Calculated properties

formula, space group, system, functional, remark, result
amorphous indium-zinc oxide (5:1 In:Zn), -, "O atom (bonded to 3 In; 3.61 Å from the defect) at interstitial H (charge -1; as H on metal; nearest metals In at 1.7 Å, In at 2.5 Å, In at 3.1 Å, In at 3.3 Å and In at 3.4 Å)", HSE06 on r²SCAN geometries, "such values missed their lab check; a learned potential made the glass; usually not the lowest form at this charge; includes a lasting rearrangement of the glass; the sign means little, as η is near 1", nuclear quadrupole coupling constant C_Q of ¹⁷O 3.16 MHz
gas-phase dissociation Mg(SiMe3)2⁺ → Mg(SiMe3) + SiMe3⁺, -, -, ωB97M-V//ωB97X-D3(BJ), not checked against measurements, dissociation energy at 0 K 1.80 eV
B1 MgO, -, "magnesium-site cadmium, charge +1, spin 1/2, about D2h symmetry, nucleus: O with 5 Mg at 2.03 to 2.12 Å and 1 Cd at 2.22 Å, 3.08 Å from the atom with the most spin, mean of 2 alike", DFT-HSE06, -, net p-electron spin within the atom's projector augmented-wave sphere -0.001 electrons
Ta2C, P-3m1, "In on C's site, rich limits set by the pure elements or spontaneous vacancies, ignoring other compounds", optB86b-vdW on r²SCAN geometries, not checked against measurements, "solution energy of In under Ta-rich conditions, relative to bulk In 7.48 eV; solution energy of In under C-rich conditions, relative to bulk In 9.47 eV"
"bare θ-TaN(0001), ending in Ta", -, "surface Ta atom (bonded to 3 N, and to Si and Cl of the adsorbate; level with the adsorbate-free surface's top heavy atom) beside reacted SiMe3Cl (split into C2H6Si (on Ta), CH3 (on Ta) and Cl (on Ta)), coverage = 1.12/nm2", r²SCAN ΔSCF on r²SCAN+rVV10 geometries, "its lab check passed, but had no case like this; the surface is metastable, as it has a lower form; its calibration, in a metal, may not carry over; other products may be lower", "binding energy of the Ta 4f7/2 photoemission line (zero at the Fermi level, calibrated using one measured line) 22.67 eV"
protolytic elimination of HCl from Mo(NH2)Cl3 + NH3 to form Mo(NH2)2Cl2 in the gas phase, -, -, ωB97M-V//ωB97X-D3(BJ), this method missed its lab check on transition metals' reaction enthalpies, ΔrH(298 K) 52.6 kJ/mol; Gibbs free energy of reaction at 100 °C and 1 bar 55.2 kJ/mol; Gibbs free energy of reaction at 200 °C and 1 bar 55.3 kJ/mol; Gibbs free energy of reaction at 300 °C and 1 bar 55.1 kJ/mol; Gibbs free energy of reaction at 400 °C and 1 bar 54.8 kJ/mol
"Ge(100)-(2×1), with one H on each dimer atom", -, "band of the N-C stretch of CH2 bonded to C and N (mixed with the rock of CH3 bonded to N; the higher in wavenumber of 2 such; one mode per cell) at the reacting site after the step Ge-H* + Hf(NEtMe)4 → Ge-Hf(NEtMe)3* + HNEtMe, 1.3 nm² cell", DFT-PBEsol, the product may have lower forms, bond length averaged over the stretching bonds 1.443 angstrom
zincblende GaAs, F-43m, "gallium-site niobium, M_tot = 1 μ_B at q = +1, M_tot = 2 μ_B at q = 0", DFT-HSE06, -, mass-weighted structural difference ΔQ = (Σ mi ΔR_i²)^½ between charge states +1 and 0 1.36 amu^½ Å; maximum displacement of any atom between the q = +1 and q = 0 geometries 0.05 angstrom
amorphous indium-gallium oxide (2:1 In:Ga), -, "O atom (bonded to 2 In and 1 Ga; 3.59 Å from the defect) at an O vacancy (charge 0; the missing O was bonded to 4 In; nearest metals In at 1.8 Å, In at 2.1 Å, In at 2.3 Å, In at 2.7 Å and Ga at 3.7 Å)", DFT-r2SCAN, such values missed their lab check; a learned potential made the glass, nuclear quadrupole coupling constant C_Q of ¹⁷O 5.41 MHz; EFG asymmetry parameter η 0.23
wurtzite GaN, P63mc, "Mn on Ga's site next to interstitial H, charge 0, spin 5/2, about C3v symmetry, nucleus: Mn with 1 H at 1.90 Å and 4 N at 2.00 to 2.46 Å, part of the defect and with the most spin", PBEsol on HSE06 geometries, -, net unpaired spin inside the atomic Voronoi polyhedron 4.150 electrons
cyclo[CH2CH2CH2CH2CH2] adsorbed on Si-terminated Mo5Si3(110), -, -, detailed balance with unit sticking on r²SCAN+rVV10//rev-vdW-DF2, the same calculation in rev-vdW-DF2 missed its lab check on binding energies, log10 of the thermal desorption rate constant k_des in s⁻¹ at 200 °C 11.1; log10 of the thermal desorption rate constant k_des in s⁻¹ at 300 °C 11.8; log10 of the thermal desorption rate constant k_des in s⁻¹ at 400 °C 12.3
regular Si-O bond near the interface of SiO2 on Si0.5Ge0.5(001) strained to Si, -, "0.8 Å into the amorphous SiO2 from interface 1, total charge 0, reaction: Si-O + HF → Si-F + H-O", HSE06 + transition-state theory with a kT/h prefactor, one path at one site in one model; an end point may not be fully relaxed; not checked against measurements, "log10 kf (kf in s⁻¹, ZPE-corrected) at 125 °C -7.6; log10 kf (kf in s⁻¹, ZPE-corrected) at 400 °C 1.0; decadic logarithm of the ZPVE-corrected rate constant of the reverse reaction in s⁻¹ at 125 °C 9.1; decadic logarithm of the ZPVE-corrected rate constant of the reverse reaction in s⁻¹ at 400 °C 10.9"